Calculated properties

crystal; symmetry; system; functional; remark; result
YNiP₂; I4̄m2, tetragonal; (100) slab, slab thickness = 3.8 Å; HSE; -; DOS within ~0.2 eV of EF 0.297 states/eV per atom
WRh3; Pmmn; (100) surface, 4.3 Å film; HLE17; -; DOS within ~0.2 eV of EF 1.377 states/eV per atom
Ag2Al; P21/m; -; TM; -; DOS within ~0.2 eV of EF 0.275 states/eV per atom
Ba₃Pd₂Ga₂; Immm, orthorhombic; (100) slab, slab thickness = 4.3 Å; HSE; -; DOS within ~0.2 eV of EF 0.534 states/eV per atom
Ti₂Co₃Ge; P6₃/mmc, hexagonal; (101̄0) slab, slab thickness = 4.2 Å; HISS; -; DOS within ~0.2 eV of EF 0.510 states/eV per atom
PtSeTe; P-3m1; sheet, 1 layer; DFT-LDA; -; DOS within ~0.2 eV of EF 0.400 states/eV per atom
GdTiO₃; Pnma, orthorhombic; (001) slab, slab thickness = 8.0 Å; r²SCAN; doubtful: the cells may be in different spin or electronic states, so their differences needn't come from the stated change; "DOS within ~0.2 eV of EF 0.214 states/eV per atom; spin polarisation near the Fermi level -52.09 %"
AgCu9; C2/m; (010) surface, 3.6 Å film; HISS; -; DOS within ~0.2 eV of EF 0.262 states/eV per atom
TiNb₇; I4/mmm, tetragonal; (100) slab, slab thickness = 9.2 Å; HSEsol; -; DOS within ~0.2 eV of EF 1.102 states/eV per atom
Ce₂Si₇; Cmmm, orthorhombic; (110) slab, slab thickness = 17.1 Å; r²SCAN; doubtful: the average over energy may be far from the value at the Fermi level itself, and can even change the other way; DOS within ~0.2 eV of EF 0.825 states/eV per atom
HfIn₂; -; (010) film, thickness: approx. 14 Å; HISS; -; DOS within ~0.2 eV of EF 0.269 states/eV per atom
MoPt₂Si₂Ge; -; (010) film, thickness ≈ 9 Å, indices referred to the ordered cell; DFT-LDA; -; DOS within ~0.2 eV of EF 0.546 states/eV per atom
PdIn₄; P4/nbm, tetragonal; (101) slab, slab thickness = 4.3 Å; DFT-LDA; -; DOS within ~0.2 eV of EF 0.444 states/eV per atom
HfTiCu; I4mm, tetragonal; (110) slab, slab thickness = 10.7 Å; vdW-DF2; -; DOS within ~0.2 eV of EF 1.148 states/eV per atom
1T-cobalt diselenide; -; sheet, 3 layers thick; rVV10; -; DOS within ~0.2 eV of EF 0.817 states/eV per atom
Ge2Si2C; Imm2; (100) surface, 5.4 Å film; r²SCAN; doubtful: the cells may differ in a second way, such as a distortion that only some of them made, so their differences needn't come from the stated change; DOS within ~0.2 eV of EF 0.315 states/eV per atom
BaPdCuGa₂; P4/nmm, tetragonal; -; r²SCAN; -; DOS within ~0.2 eV of EF 0.446 states/eV per atom
La₂NiSn₄; Amm2, orthorhombic; (110) slab, slab thickness = 4.8 Å; r²SCAN+rVV10; -; DOS within ~0.2 eV of EF 0.590 states/eV per atom
Mg₄GaSn; P4/mmm, tetragonal; (101) slab, slab thickness = 15.2 Å; r²SCAN+D3(BJ)-ATM; doubtful; DOS within ~0.2 eV of EF 0.362 states/eV per atom
Au6In2Sn; C2/m; (100) surface, 6.5 Å film; HSE; -; DOS within ~0.2 eV of EF 0.325 states/eV per atom
CoV; Pm3̄m, cubic; (110) slab, slab thickness = 8.1 Å; r²SCAN; doubtful; "DOS within ~0.2 eV of EF 0.858 states/eV per atom; spin polarisation near the Fermi level -10.74 %; largest on-site spin moment 1.749 Bohr magnetons"
TaWMo₂; -; (010) film, thickness t ≈ 9 Å (ordered-cell indices), Ru substitution at the outermost Mo sites; r²SCAN; -; DOS within ~0.2 eV of EF 0.880 states/eV per atom
Sc₂TiMnSi₂; P4̄m2, tetragonal; (001) slab, slab thickness = 21.1 Å; DFT-LDA; -; "DOS within ~0.2 eV of EF 0.943 states/eV per atom; spin polarisation near the Fermi level -3.98 %; largest on-site spin moment 1.115 Bohr magnetons"
RhAg₃Zn₄; P4/mmm, tetragonal; (110) slab, slab thickness = 6.5 Å; HSE; doubtful; DOS within ~0.2 eV of EF 0.255 states/eV per atom
O3-NaTiS2; R-3m; -; r²SCAN; -; "DOS within ~0.2 eV of EF 0.680 states/eV per atom; Fermi velocity averaged over the Fermi surface 2.954 10⁵ m/s"
VAu₈; I4/mmm, tetragonal; (001) slab, slab thickness = 8.0 Å; HSE12s; not the ground state; "DOS within ~0.2 eV of EF 0.313 states/eV per atom; spin polarisation near the Fermi level -4.78 %; largest on-site spin moment 2.806 Bohr magnetons"
Ti₅NbCo₆; Immm, orthorhombic; (010) slab, slab thickness = 9.7 Å; r²SCAN+rVV10; -; DOS within ~0.2 eV of EF 0.817 states/eV per atom
Au₅Ag₂In₃; C2/c, monoclinic; (001) slab, slab thickness = 5.2 Å; HISS; doubtful; DOS within ~0.2 eV of EF 0.281 states/eV per atom
L12 Pd₃Ag; -; -; r²SCAN+SOC; -; DOS within ~0.2 eV of EF 0.999 states/eV per atom
MoIr₃Al₂; P4/mmm, tetragonal; (110) slab, slab thickness = 12.2 Å; MS-B86bl; -; DOS within ~0.2 eV of EF 0.523 states/eV per atom
Pt₃Al; Pm3̄m, cubic; -; r²SCAN; -; "DOS within ~0.2 eV of EF 0.652 states/eV per atom; Fermi velocity averaged over the Fermi surface 4.020 10⁵ m/s"
Zr₆PdSe₂; P6̄2m, hexagonal; (101̄0) slab, slab thickness = 19.3 Å; HISS; -; DOS within ~0.2 eV of EF 0.568 states/eV per atom